Calculated properties

crystal  space group  case  functional  remark  result
amorphous InGaZnO4 with a surface OH density of 6.9 nm⁻²  -  band of the bend of OH bonded to Ga and In (one mode per cell) at the reacting site before the step O-H* + O-Si(SiCl3)Cl2* → (O)2Si(SiCl3)Cl* + HCl (earlier: Si2Cl6 binds at O-H and loses Cl as HCl; SiCl3 = trichlorosilyl), 1.2 nm² cell  rev-vdW-DF2  such values missed their lab check in r2SCAN+rVV10; one small patch, and a learned potential made the glass  harmonic wavenumber 959 cm-1
Pt impurity at the Σ5 (210)[001] symmetric tilt grain boundary in face-centered cubic Cu  -  one solute atom per 0.86 nm²  r2SCAN meta-GGA  only its sign was checked against measurements  Rice-Wang change in the work of separation per solute atom (negative if embrittling) (solute at its most stable site on either fracture surface) 0.23 eV; change in the work of separation per area (solute at its most stable site on either fracture surface) 0.04 J/m²
RuSi  Pm-3m, cubic  V_{Si}[0], rich limits set by the pure elements or spontaneous vacancies, ignoring other compounds  RPBE on r2SCAN geometries  not checked against measurements  formation energy (Ru-rich) 0.00 eV; formation energy (Si-rich) 0.47 eV
SiHCl3(ads) → SiCl3(ads) + H(ads) on clean Si-terminated ZrSi2(021), axes c < a < b  -  -  harmonic transition-state theory on RPBE//rev-vdW-DF2  the reactant is unbound in this method, so this means little  log10 of the forward rate constant in s⁻¹ (200 °C) 8.1; log10 of the forward rate constant in s⁻¹ (300 °C) 8.8; log10 of the forward rate constant in s⁻¹ (400 °C) 9.3
an O vacancy near the interface of orthorhombic HfO2(100) on amorphous Al2O3  -  0.7 Å into the amorphous Al2O3 from interface 1, total charge +1, reaction: H in the O vacancy → the vacancy + H on a nearby anion  HISS  one path at one site in one model; an end point may not be fully relaxed; the path dips below its end; the products have a lower arrangement; not checked against measurements  reverse barrier 0.07 eV; reaction energy (final less initial state) 3.72 eV
B4 ZnO  -  (In_{Zn} + V_{O}) complex, net spin 0 μB at charge +3 and 1 μB at charge +2, in a metastable form at charge +3  HSE06 hybrid DFT  one charge is never the lowest (negative U); the pair isn't bound at some charges  transition level above valence band (+3/+2) 0.48 eV; transition level below conduction band (+3/+2) 2.06 eV
clean GaN(10-10)  -  reaction B(C2H5)3(g) → B(C2H5)2* + C2H5* (dissociative adsorption; B(C2H5)2 goes to the N atom and C2H5 to the Ga atom) at two top atoms that face each other across a trough (bare Ga and bare N), 1.32 nm² cell  HSE06-D3(BJ)//r2SCAN+rVV10  not checked against measurements  adsorption energy before reaction (negative if bound) -1.79 eV; reaction energy (from the separated reactants to the product) -2.04 eV
amorphous In-Zn oxide (In:Zn = 1:1)  -  O atom (bonded to 1 In and 3 Zn at 1.88 to 2.13 Å), defect-free, quenched sample 7  r2SCAN with semicore states  such values missed their lab check; a learned potential made the glass  quadrupole coupling C_Q of ¹⁷O -1.84 MHz
Al(Me-amd)(C2H5)2(a) → Al(C2H5)2(a) + Me-amd(a) over RuAl(110) with Al/Ru termination  -  Me-amd: N,N'-dimethylacetamidinate  RPBE//rev-vdW-DF2  -  energy of the transition state relative to the gas-phase reactant 0.23 eV
a-InGaZnO (In:Ga:Zn = 1:4:1)  -  O atom (bonded to 3 Ga; 2.36 Å from the defect) at an O vacancy (charge +2; the missing O was bonded to 3 Ga; nearest metals Ga at 1.7 Å, Ga at 2.3 Å, Ga at 2.3 Å, Ga at 3.4 Å and Ga at 3.6 Å)  r2SCAN meta-GGA  such values missed their lab check; a learned potential made the glass  quadrupole coupling C_Q of ¹⁷O 5.33 MHz; field-gradient asymmetry η 0.22
theta-Al2O3  C2/m  Hf on Al's site next to a vacancy of Al, charge 0, spin 1, on the Al site with 4 O at a mean 1.77 Å and the Al site with 4 O at a mean 1.77 Å, about Cs symmetry, nucleus: Hf with 6 O at 1.83 to 2.28 Å, part of the defect, 3.36 Å from the atom with the most spin  HSE06 hybrid DFT  the ground state is unsure; the isotropic part lacks core polarization  principal ¹⁷⁷Hf hyperfine value (smallest in size) 0.04 MHz; principal ¹⁷⁷Hf hyperfine value (middle in size) -0.05 MHz; principal ¹⁷⁷Hf hyperfine value (largest in size) -0.09 MHz
reaction Ir(MeCp)(cod)* → Ir(cyclo[C(CH2)CHCHCHCH])(cod)* + H* on Ir(211) precovered with 7.7 NH per nm²  -  1.82 nm² cell, cod: 1,5-cyclooctadiene  RPBE//rev-vdW-DF2  -  energy of the transition state relative to the gas-phase reactant 1.94 eV